First-principles data

Crystal; Theory; Remark; Distance to the nearest W atom (at the step's foot) [Å]; Bader charge (at the step's foot) [e]; Magnitude of its Hirshfeld spin moment (at the step's foot) [μB]
stepped W(110) surface with a single Ru adatom at a close-packed step; r²SCAN+rVV10; the slab's magnetism may be an artefact; 2.41; -0.66; 0.02